Calculations on ThHg2 in No. 194 (ε_biax = -3.6% in the (10-10) plane, all other strains zero) with r2SCAN meta-GGA yield a mean distance to the nearest neighbour of 2.920 Å, a shortest distance from Hg to its first shell of neighbours of 2.807 Å and a longest distance from Hg to its first shell of neighbours of 3.574 Å. With DFT (PBE), we obtain for TaZrC in No. 156 (keeping the TaNbC lattice) a mean distance to the nearest neighbour of 2.196 Å and a mean distance from the Zr site to its 3 nearest neighbours of 2.244 Å. With DFT (PBE), we obtain for TiTaNb5Ru7 in No. 38 (ε = +2% along [100], all other strain components zero) a mean distance to the nearest neighbour of 2.678 Å, a shortest distance from Ru to its first shell of neighbours of 2.585 Å and a longest distance from Ru to its first shell of neighbours of 3.141 Å. Calculations on In2ScAlN4 in No. 8 (keeping the In2GaAlN4 lattice) with DFT (PBE) yield a mean distance to the nearest neighbour of 1.992 Å and a mean distance from the Sc site to its 4 nearest neighbours of 2.065 Å. Calculations on Mo2S3Te in No. 44 (ε_biax = +2.25% in the (010) plane, all other strains zero) with PBE+D3(BJ) yield a mean distance to the nearest neighbour of 2.466 Å, a shortest distance from Te to its first shell of neighbours of 2.701 Å and a longest distance from Te to its first shell of neighbours of 2.710 Å. Calculations on GaBNAs in No. 187 (keeping the AlBNAs lattice) with PBE+D3(BJ) yield a mean distance to the nearest neighbour of 1.876 Å and a mean distance from the Ga site to its 3 nearest neighbours of 1.876 Å. With DFT (PBE), we obtain for GeSi4C5 in No. 119 (ε_biax = +2.4% in the (001) plane, all other strains zero) a mean distance to the nearest neighbour of 1.938 Å, a shortest distance from Ge to its first shell of neighbours of 2.000 Å and a longest distance from Ge to its first shell of neighbours of 2.000 Å. Calculations on FeCoNi in No. 156 (ε_biax = +1.5% in the (0001) plane, all other strains zero) with DFT (PBE) yield a mean distance to the nearest neighbour of 2.521 Å, a shortest distance from Ni to its first shell of neighbours of 2.518 Å and a longest distance from Ni to its first shell of neighbours of 2.536 Å. With DFT (PBEsol), we obtain for CrFeB4 in P-6m2 (+2% uniaxial strain along [1-100], other dimensions held) a mean distance to the nearest neighbour of 1.873 Å, a shortest distance from Cr to its first shell of neighbours of 2.119 Å and a longest distance from Cr to its first shell of neighbours of 2.147 Å. With PBE+D3(BJ), we obtain for Hf3ZrS8 in No. 10 (keeping the Hf3TiS8 lattice) a mean distance to the nearest neighbour of 2.528 Å and a mean distance from the Zr site to its 6 nearest neighbours of 2.539 Å. Calculations on NbZrN2 in No. 156 (sheared by +1.5% between the [0001] and [1-100] axes) with DFT (PBEsol) yield a mean distance to the nearest neighbour of 2.034 Å, a shortest distance from N to its first shell of neighbours of 1.987 Å and a longest distance from N to its first shell of neighbours of 2.133 Å. With rev-vdW-DF2, we obtain for SnCdO2 in No. 8 (keeping the SnGeO2 lattice) a mean distance to the nearest neighbour of 2.237 Å and a mean distance from the Cd site to its 2 nearest neighbours of 2.296 Å. With DFT (PBEsol), we obtain for a two-dimensional crystal of NbReS4 (biaxial in-plane strain ε = +1.2%) a mean distance to the nearest neighbour of 2.397 Å, a height between the outermost atoms of 3.164 Å, a shortest distance from Re to its first shell of neighbours of 2.385 Å and a longest distance from Re to its first shell of neighbours of 2.394 Å. With DFT (PBEsol), we obtain for a two-dimensional crystal of WSe2 a mean distance to the nearest neighbour of 2.523 Å, a height between the outermost atoms of 3.349 Å, a lattice constant a of 3.268 Å and a mean distance from the Se site to its 3 nearest neighbours of 2.523 Å. Calculations on HgCl in I4/mmm (+2% biaxial strain in the (100) plane, other dimensions held) with r²SCAN+D3(BJ) yield a mean distance to the nearest neighbour of 2.466 Å, a shortest distance from Hg to its first shell of neighbours of 2.466 Å and a longest distance from Hg to its first shell of neighbours of 2.587 Å. Calculations on NiBi2 in No. 12 (ε_biax = -2.4% in the (001) plane, all other strains zero) with DFT (PBE) yield a mean distance to the nearest neighbour of 2.683 Å, a shortest distance from Ni to its first shell of neighbours of 2.597 Å and a longest distance from Ni to its first shell of neighbours of 2.929 Å. Calculations on PdNi3Ge2Si2 in Pm (+2.4% biaxial strain in the (100) plane, other dimensions held) with DFT (PBEsol) yield a mean distance to the nearest neighbour of 2.352 Å, a shortest distance from Si to its first shell of neighbours of 2.314 Å and a longest distance from Si to its first shell of neighbours of 2.891 Å. Calculations on a two-dimensional crystal of KBiCl4 with DFT (PBEsol) yield a mean distance to the nearest neighbour of 2.759 Å, a height between the outermost atoms of 3.005 Å, a lattice constant a of 4.160 Å and a mean distance from the K site to its 6 nearest neighbours of 3.120 Å. Calculations on GaAlAsSb in R3m (+1.6% biaxial strain in the (0001) plane, other dimensions held) with DFT (PBE) yield a mean distance to the nearest neighbour of 2.566 Å, a shortest distance from Sb to its first shell of neighbours of 2.667 Å and a longest distance from Sb to its first shell of neighbours of 2.704 Å. Calculations on WSnO4 in No. 52 (ε_biax = +2.4% in the (010) plane, all other strains zero) with r2SCAN meta-GGA yield a mean distance to the nearest neighbour of 1.900 Å, a shortest distance from Sn to its first shell of neighbours of 2.193 Å and a longest distance from Sn to its first shell of neighbours of 2.396 Å. Calculations on hcp Rh in P63/mmc (+2.4% uniaxial strain along [11-20], other dimensions held) with DFT (PBE) yield a mean distance to the nearest neighbour of 2.705 Å, a shortest distance from Rh to its first shell of neighbours of 2.705 Å and a longest distance from Rh to its first shell of neighbours of 2.790 Å. With DFT (PBEsol), we obtain for HfWO5 in Pmn21 (-1.5% uniaxial strain along [100], other dimensions held) a mean distance to the nearest neighbour of 1.888 Å, a shortest distance from W to its first shell of neighbours of 1.779 Å and a longest distance from W to its first shell of neighbours of 2.126 Å. With DFT-LDA, we obtain for Ag2S in Fm-3m (on the lattice of Na2S) a mean distance to the nearest neighbour of 2.768 Å and a mean distance from the Ag site to its 4 nearest neighbours of 2.768 Å. With DFT (PBEsol), we obtain for In7P5As2 in No. 160 (ε = +2.4% along [0001], all other strain components zero) a mean distance to the nearest neighbour of 2.585 Å, a shortest distance from P to its first shell of neighbours of 2.576 Å and a longest distance from P to its first shell of neighbours of 2.585 Å. With r2SCAN meta-GGA, we obtain for a two-dimensional crystal of GeSnS2Se2 a mean distance to the nearest neighbour of 2.503 Å, a height between the outermost atoms of 3.107 Å, a lattice constant a of 3.638 Å, a lattice constant b of 6.300 Å and a mean distance from the Ge site to its 6 nearest neighbours of 2.516 Å. With DFT (PBE), we obtain for AlTaO4 in Cmmm (+1.8% shear strain between [100] and [001]) a mean distance to the nearest neighbour of 1.951 Å, a shortest distance from Ta to its first shell of neighbours of 1.987 Å and a longest distance from Ta to its first shell of neighbours of 2.001 Å. Calculations on Cd2MgWO6 in I4/m (on the lattice of Sr2MgWO6) with DFT (PBE) yield a mean distance to the nearest neighbour of 2.069 Å and a mean distance from the Cd site to its 12 nearest neighbours of 2.848 Å. With DFT (PBE), we obtain for ScInAlN3 in No. 156 (sheared by +5.4% between the [1-100] and [0001] axes) a mean distance to the nearest neighbour of 2.141 Å, a shortest distance from In to its first shell of neighbours of 2.217 Å and a longest distance from In to its first shell of neighbours of 2.385 Å. Calculations on La2Ni2GaAs in No. 44 (ε_biax = +1.5% in the (001) plane, all other strains zero) with DFT (PBEsol) yield a mean distance to the nearest neighbour of 2.646 Å, a shortest distance from Ga to its first shell of neighbours of 2.420 Å and a longest distance from Ga to its first shell of neighbours of 2.437 Å. With DFT (PBEsol), we obtain for GeHfO3 in Pm-3m (on the lattice of GeTiO3) a mean distance to the nearest neighbour of 2.079 Å and a mean distance from the Hf site to its 6 nearest neighbours of 1.920 Å. With r2SCAN meta-GGA, we obtain for PbSiGe2 in No. 115 (ε_biax = +1% in the (001) plane, all other strains zero) a mean distance to the nearest neighbour of 2.531 Å, a shortest distance from Ge to its first shell of neighbours of 2.475 Å and a longest distance from Ge to its first shell of neighbours of 2.698 Å. With DFT-LDA, we obtain for Lu2GaScO6 in No. 187 (keeping the Lu2GaAlO6 lattice) a mean distance to the nearest neighbour of 1.967 Å and a mean distance from the Sc site to its 5 nearest neighbours of 1.966 Å.